DFT results

[DFT (PBEsol)] PtIr2Al6 [Pmmm], -1% biaxial strain in the (001) plane: longest Pt bond length in the first coordination shell = 2.777 Å, strain along the (001) plane normal = 0.476 %
[DFT (PBEsol)] PtNi3GeSi3 [Pm], under biaxial strain of +1.5% in the (001) plane: longest Pt bond length in the first coordination shell = 2.826 Å, strain along the (001) plane normal = -1.628 %
[DFT (PBEsol)] PtAgCu4 [Pm], under biaxial strain of +1% in the (001) plane: longest Pt bond length in the first coordination shell = 2.834 Å, strain along the (001) plane normal = -0.774 %
[DFT (PBEsol)] PtPdSi [Pm], under biaxial strain of +0.75% in the (001) plane: longest Pt bond length in the first coordination shell = 2.922 Å, strain along the (001) plane normal = -1.000 %
[r2SCAN meta-GGA] Pt3IrSi4 [Cm], -0.5% [001] uniaxial strain: longest Pt bond length in the first coordination shell = 2.950 Å, mean ε_trans = 0.161 %
[r2SCAN meta-GGA] Pt2GeSi [Pmc21]: longest Pt bond length in the first coordination shell = 2.970 Å
[DFT (PBE)] PtNi3Si4 [Pmc21]: longest Pt bond length in the first coordination shell = 2.791 Å
[r2SCAN+D3(BJ)] ordered PtTe0.5Se1.5 [P2/m], under biaxial strain of -1% in the (001) plane: longest Pt bond length in the first coordination shell = 2.645 Å, strain along the (001) plane normal = 2.629 %
[r2SCAN+D3(BJ)] HfPtSe4 [C2/m], under biaxial strain of -2.4% in the (100) plane: longest Pt bond length in the first coordination shell = 2.553 Å, strain along the (100) plane normal = 1.847 %